Simulation summary

Formula, Space group, System, Functional, Remark, EA [eV], experiment
SnLiBr3(11-20) surface, #161, 3.6 Å film, rev-vdW-DF2, -, 3.22, -
La2GeI2, R-3m, "sheet, 3 layers", LDA, -, 4.87, -
Al2Se5, C2/m, "sheet, 4 layers", N12-SX, -, 3.49, -
Hg2Cd3S2Te3(11-20) surface, #160, 6.6 Å film, r2SCAN, -, 4.10, -
TaNaBr6, #12, "2D sheet, 1 layer", vdW-DF-cx, -, 4.93, -
Pb2CdS3, Imm2, "(100) surface, 4.2 Å film", r2SCAN, -, 3.20, -
Hg3ZnTe4, I-42m, "(100) surface, 16.0 Å film", GAM, -, 4.24, -
WTiO4, P21, "(001) surface, 10.1 Å film", HSE06, -, 5.46, -
CdLiPSe4(100) surface, #82, 6.2 Å film, LDA, -, 3.90, -
ScSeS(100) surface, #4, 14.7 Å film, HSE06, "doubtful: the cells may differ in a second way, such as a distortion that only some of them made, so their differences needn't come from the stated change", 3.57, -
K2BC3N3, Fdd2, "(010) surface, 6.6 Å film", HSE06, -, 1.00, -
Ga3SeS2, #8, "2D sheet, 1 layer", LDA, doubtful, 3.77, -
CdMgSSe(11-20) surface, #156, 8.3 Å film, LDA, -, 4.33, -
Pt2S3Se, Cm, "sheet, 2 layers", HSE06+D3, doubtful, 4.90, -
RbLiSe, P4/nmm, "(100) surface, 16.0 Å film", vdW-DF-C09, -, 1.54, -
AgBr3(11-20) surface, #166, 8.4 Å film, PBEsol, -, 5.37, -
Nb2ZrBaO8(10-10) surface, #164, 5.1 Å film, WC, -, 4.83, -
Ga4N3P, -, "film, in (11-20) orientation,, about 8 Å thick (on the ordered crystal's own axes), with As for the outermost P", HSE06, -, 3.92, -
SnAuLa(11-20) surface, #186, 4.8 Å film, HSE03, -, 3.45, -
Ag2CaBa2S4(010) surface, #12, 4.0 Å film, HSE12, -, 1.66, -
alpha-lithium iridate(010) surface, #12, 12.6 Å film, r2SCAN, -, 5.29, -
WZn2MgN4(100) surface, #121, 9.4 Å film, HISS, -, 5.09, -
alpha-cristobalite SiO2, P41212, "(101) surface, 8.2 Å film", HSE06, -, 2.58, "SiO2 (amorphous): electron affinity = 0.9 eV (300 K, approximate)"
Ga2InTe3, -, "point defect V_Te[0] (site 2 of 6) in a sheet, 36-atom cell", r2SCAN, doubtful, 3.84, -